DFT results

Q: What does HSE06 on r²SCAN geometries give for the screw-oriented perfect dislocation in gallium arsenide (GaAs) (F-43m) (Burgers vector 1/2⟨110⟩, line along ⟨110⟩, core structure: shuffle set, in the middle of a six-membered ring, dipole array with cores 20 Å apart) (remark: not checked against measurements)?
A: The dislocation energy per unit length, including core and elastic contributions is 0.837 eV/Å.